Q: What does r2SCAN+rVV10 with HSE06 band edges give for TiSe2/monolayer ZrSe3 (remark: this method failed a lab check: a barrier's change between two contacts, against spectra)?
A: The Schottky barrier height for electrons is 0.825 eV and the Schottky barrier height for holes is 0.399 eV.

Q: What does r2SCAN+rVV10 with HSE06 band edges give for cubic Au(100) on top of cubic ZnTe(100), coincidence cell 2 (remark: this method failed a lab check: a barrier's change between two metals on one substrate)?
A: The Schottky barrier height for electrons is 1.44 eV and the Schottky barrier height for holes is 0.596 eV.
Measurements on Au on ZnTe find a Schottky barrier for holes of 0.65 eV.

Task: estimate the r2SCAN+rVV10 with HSE06 band edges result for cubic DyH2(111) on top of cubic SrO(100) (remark: this method failed a lab check: a barrier's change between two metals on one substrate; 4f levels left out).
Answer: Schottky barrier height for electrons 1.28 eV and Schottky barrier height for holes 3.50 eV

Q: What does r2SCAN+rVV10 with HSE06 band edges give for orthorhombic LaRh(010) on top of cubic CdS(110) (remark: this method failed a lab check: a barrier's change between two metals on one substrate)?
A: The Schottky barrier height for electrons is 0.520 eV and the Schottky barrier height for holes is 1.59 eV.

Task: estimate the r2SCAN+rVV10 with HSE06 band edges result for tetragonal Pa(101) on top of tetragonal AcOBr(001) (remark: this method failed a lab check: a barrier's change between two metals on one substrate).
Answer: Schottky barrier height for electrons 0.868 eV and Schottky barrier height for holes 4.31 eV

Task: estimate the r2SCAN with HSE06 band edges result for Sb on a GaAs(110) substrate (remark: this method failed a lab check: a barrier's change between two contacts on one III–V crystal; this method failed a lab check: a barrier's change between two nitrides or other such compounds on Si or Ge).
Answer: Schottky barrier height for electrons 0.605 eV and Schottky barrier height for holes 0.621 eV
Measurements on Sb on GaAs find a Schottky barrier for electrons of 0.86 eV (300 K, n-type; average where reported values spread) and a Schottky barrier for holes of 0.58 eV (p-type, 0.4 ML Ga interlayer).

Task: estimate the r2SCAN+rVV10 with HSE06 band edges result for orthorhombic ZrSi2(010) on top of rhombohedral GeTe(11-20) (remark: this method failed a lab check: a barrier's change between two metals on one substrate).
Answer: Schottky barrier height for electrons 0.482 eV

Q: What does r2SCAN+rVV10 with HSE06 band edges give for monoclinic Nb2Se3(10-1) on top of cubic Bi12GeO20(110), coincidence cell 2 (remark: this method failed a lab check: a barrier's change between two metals on one substrate)?
A: The Schottky barrier height for electrons is 1.04 eV and the Schottky barrier height for holes is 2.33 eV.